zincite (zinc oxide), substitutional palladium on the zinc site (Pd_Zn), charge 0, spin 1, about Cs symmetry, nucleus: O with 3 Zn at 1.97 Å and 1 Pd at 2.14 Å, 2.14 Å from the atom with the most spin, mean of 2 alike | HSE06 | smallest-magnitude principal value of the ¹⁷O hyperfine tensor -21.0 MHz | ¹⁷O principal hyperfine coupling constant (middle by magnitude) -22.8 MHz | ¹⁷O principal hyperfine coupling constant (largest in magnitude) -61.4 MHz | A_iso^core(¹⁷O) 11.3 MHz
beta-silicon nitride (P6_3/m), complex formed by substitutional oxygen on the nitrogen site and interstitial hydrogen (O_N–H_i), on N bonded to 3 Si at 1.74 Å on average, magnetization 0 μB per cell at charge -2 and 1 μB per cell at charge -3, not the lowest-energy form at charge -2 | r2SCAN + one-dimensional multiphonon theory with HSE06 coupling (remark: it has rearranged away from the named sites; one charge is never the lowest (negative U); the pair isn't bound at some charges; the repulsion is overstated; such values missed their lab check badly, and real capture can be far faster) | direct nonradiative multiphonon electron capture cross section at T = 300 K, initial charge state -2 3e-24 cm²
rutile germanium dioxide (P4_2/mnm), interstitial molybdenum (Mo_i) | r2SCAN with HSE06 band edges (remark: a lower state may be missing; less sure for a partly filled d or f shell; an unsure finite-size correction; the host's gap may be too narrow) | (+6/+5) transition level above the valence band 0.42 eV | (+6/+5) transition level below the conduction band 3.33 eV | (+5/+3) transition level above the valence band 1.48 eV | (+5/+3) transition level below the conduction band 2.28 eV | (+3/+2) triple donor level above the valence band 2.07 eV | (+3/+2) triple donor level below the conduction band 1.68 eV
dissociation of adsorbed Si2Cl6 into adsorbed SiCl2SiCl3 and Cl on the Si-terminated C54-TiSi2(111) surface precovered with 1.7 C6H6/nm², 1.82 nm² surface supercell | harmonic transition-state theory on rev-vdW-DF2 (remark: this method missed its lab check on clean surfaces' barriers; may be too fast, as any rise to the separated fragments isn't counted) | log10 of the forward rate constant in s⁻¹ at 200 °C 9.0 | log10 of the forward rate constant in s⁻¹ at 300 °C 9.6 | log10 of the forward rate constant in s⁻¹ at 400 °C 10.0 | log10 of the probability of reaction per impinging gas molecule at 300 °C, provided the layer does not block it -1.6
dissociation of adsorbed HCOOH into adsorbed HCOO and H on CO-precovered Ru(10-15) (8.9 CO per nm²), 1.35 nm² surface supercell | harmonic transition-state theory on rev-vdW-DF2 (remark: this method missed its lab check on clean surfaces' barriers; the layer rearranges into a higher form than its reference, and a lower one may exist; the search may have missed a lower arrangement of the layer) | log10 of the forward rate constant in s⁻¹ at 200 °C 8.6 | log10 of the forward rate constant in s⁻¹ at 300 °C 9.3 | log10 of the forward rate constant in s⁻¹ at 400 °C 9.8
ferroelectric orthorhombic hafnium oxide, complex formed by substitutional scandium on the hafnium site and substitutional tantalum on the hafnium site (Sc_Hf–Ta_Hf), charge +1, spin 1/2, about C1 symmetry, nucleus: O with 3 Hf at 2.04 to 2.15 Å, 2.75 Å from the atom with the most spin | DD-PBE0 on HSE06 geometries (remark: the electron may be partly the host's own) | isotropic ¹⁷O HFCC -4.80 MHz | ¹⁷O dipolar hyperfine coupling T (A∥ = a_iso + 2T) -4.79 MHz | quadrupolar coupling constant χ of oxygen-17 2.30 MHz | net unpaired spin inside the atomic Voronoi polyhedron 0.025 electrons
hydroxylated α-Al2O3(0001) surface bearing 15.3 bridging OH per nm², reaction O-H* + (O)2Ta(NtBu)(NEt2)* → (O)3Ta(NtBu)* + HNEt2 (later ligand exchange; following O-H* + Ta(NtBu)(NEt2)3 → O-Ta(NtBu)(NEt2)2* + HNEt2 and then O-H* + O-Ta(NtBu)(NEt2)2* → (O)2Ta(NtBu)(NEt2)* + HNEt2; the grafted Ta is bonded to two O and one OH of the surface), 1.37 nm² surface cell | transition-state theory on RPBE//r2SCAN+rVV10 (remark: r2SCAN+rVV10 missed its lab check on barriers) | lg(k/s⁻¹) for passage through the transition state at 100 °C 10.6 | lg(k/s⁻¹) for passage through the transition state at 200 °C 11.1 | lg(k/s⁻¹) for passage through the transition state at 300 °C 11.4 | lg(k/s⁻¹) for passage through the transition state at 400 °C 11.7
the aqueous conversion of [Hf(C4H2O4)(OH)2(H2O)5] (dodecahedral, singlet, ligand bound by 1 carboxyl O) to [Hf(C4H2O4)(OH)2(H2O)3] (capped trigonal prismatic, singlet, ligand bound by 2 carboxyl O), balanced by liquid water; ligand, in any protonation state: maleate | ωB97M-V/SMD//B3LYP-D4 with no outer waters (remark: not checked against measurements) | ΔG°(25 °C) -14.9 kJ/mol
cubic scandium oxide, complex formed by substitutional fluorine on the oxygen site and an oxygen monovacancy (F_O–V_O), net charge -3 e | r²SCAN (remark: such values missed their lab check, which had only other elements) | initial-state Sc 2p BE shift vs. pristine bulk (one atom, 3.7 Å from defect center) -1.31 eV | initial-state Sc 2p BE shift vs. pristine bulk (one atom, 4.1 Å from defect center) -1.12 eV | initial-state Sc 2p BE shift vs. pristine bulk (one atom, 4.4 Å from defect center) -1.27 eV | initial-state Sc 2p BE shift vs. pristine bulk (one atom, 4.6 Å from defect center) -1.13 eV | initial-state Sc 2p BE shift vs. pristine bulk (one atom, 5.4 Å from defect center) -1.16 eV
dissociation of adsorbed HCOOH into adsorbed CHOH and O on CO-precovered Ir(111) (7.8 CO per nm²), 1.03 nm² surface supercell | RPBE//rev-vdW-DF2 (remark: not checked against measurements; the layer rearranges into a higher form than its reference, and a lower one may exist) | ΔrE for separately adsorbed species 0.89 eV
step MoBr4* + SiH3* → MoBr3* + SiH3Br* on the Mo/Si-terminated (110) facet of tetragonal MoSi2 | r2SCAN+rVV10//rev-vdW-DF2 (remark: this method puts whole depositions too far uphill) | ΔrE for separately adsorbed species 0.67 eV
perovskite SrHfO3 with 2 substitutional Nd_Sr and 1 V_Sr in 8 formula units, most stable of the arrangements considered, mechanically free, symmetry Pm, pseudocubic a, b, c from shortest to longest | PBEsol (remark: the same calculation in r2SCAN+rVV10 missed its lab check) | soft-mode wavenumber along a 88 cm-1 | soft TO mode frequency for E ∥ b 126 cm-1 | soft-mode frequency ωs in the c direction 254 cm-1 | proportion of the ionic dielectric response along a arising from the soft phonon 0.17 | soft-mode share of the b-axis lattice permittivity 0.11 | proportion of the ionic dielectric response along c arising from the soft phonon 0.25